With r2SCAN, we obtain for Pd2Cu3Ga8 (space group No. 65) a wavelength of the dip in reflectivity of 630 nm and a reflectance at the dip of 66 %.
Calculations on La2Pd2Sb (space group No. 127) with r2SCAN yield a wavelength of the dip in reflectivity of 510 nm and a reflectance at the dip of 40 %.
With r²SCAN+rVV10, we obtain for Sc6GaTe5 (space group No. 12) a wavelength of the dip in reflectivity of 480 nm and a reflectance at the dip of 29 %.
With r2SCAN, we obtain for Li3ScCd4 (space group P4/mmm) a wavelength of the dip in reflectivity of 570 nm and a reflectance at the dip of 60 %.
With r2SCAN, we obtain for Er2ReC2 (space group No. 62) a wavelength of the dip in reflectivity of 480 nm and a reflectance at the dip of 40 %.
Calculations on La2NiRhZn4 (space group No. 38) with r2SCAN yield a wavelength of the dip in reflectivity of 650 nm and a reflectance at the dip of 51 %.
With r2SCAN, we obtain for ordered Mg0.75Zn0.25Ag (space group No. 139) a wavelength of the dip in reflectivity of 600 nm and a reflectance at the dip of 56 %.
Calculations on BaPt2Ga (space group No. 194) with r2SCAN yield a wavelength of the dip in reflectivity of 440 nm and a reflectance at the dip of 37 %.
Calculations on Ag4SeF2 (space group No. 43) with r2SCAN yield a wavelength of the dip in reflectivity of 500 nm and a reflectance at the dip of 19 %.
With r2SCAN, we obtain for C15 TiFe2 (space group No. 227) a wavelength of the dip in reflectivity of 420 nm and a reflectance at the dip of 50 %.
Calculations on La2NiPtN (space group No. 123) with r2SCAN yield a wavelength of the dip in reflectivity of 420 nm and a reflectance at the dip of 37 %.
Calculations on In3SnSe4 (space group I4/mmm) with r²SCAN+rVV10 yield a wavelength of the dip in reflectivity of 590 nm and a reflectance at the dip of 29 %.
Calculations on Ca2LaRh2 (space group Immm) with r2SCAN yield a wavelength of the dip in reflectivity of 630 nm and a reflectance at the dip of 48 %.
Calculations on La12Ni6P (space group No. 204) with r2SCAN yield a wavelength of the dip in reflectivity of 480 nm and a reflectance at the dip of 49 %.
With r2SCAN, we obtain for La6RuGa2 (space group No. 189) a wavelength of the dip in reflectivity of 650 nm and a reflectance at the dip of 56 %.
Calculations on HfNiPtGa (space group F-43m) with r2SCAN yield a wavelength of the dip in reflectivity of 670 nm and a reflectance at the dip of 39 %.
Calculations on ZnGa (space group No. 12) with r2SCAN yield a wavelength of the dip in reflectivity of 700 nm and a reflectance at the dip of 78 %.
With r2SCAN, we obtain for BaPdZnIn (space group No. 160) a wavelength of the dip in reflectivity of 420 nm and a reflectance at the dip of 21 %.
With r2SCAN, we obtain for CaRhSi (space group P21/c) a wavelength of the dip in reflectivity of 520 nm and a reflectance at the dip of 45 %.
Calculations on CaAg2SbS4 (space group No. 119) with r2SCAN yield a wavelength of the dip in reflectivity of 570 nm and a reflectance at the dip of 26 %.
With r2SCAN, we obtain for MgMnRu2 (space group P4/mmm) a wavelength of the dip in reflectivity of 410 nm and a reflectance at the dip of 52 %.
With r2SCAN, we obtain for MgCu5In2 (space group No. 123) a wavelength of the dip in reflectivity of 650 nm and a reflectance at the dip of 39 %.
Calculations on Mg4Ag2In3 (space group No. 2) with r2SCAN yield a wavelength of the dip in reflectivity of 650 nm and a reflectance at the dip of 78 %.
Calculations on CeIrAlH2 (space group No. 194) with r2SCAN yield a wavelength of the dip in reflectivity of 460 nm and a reflectance at the dip of 26 %.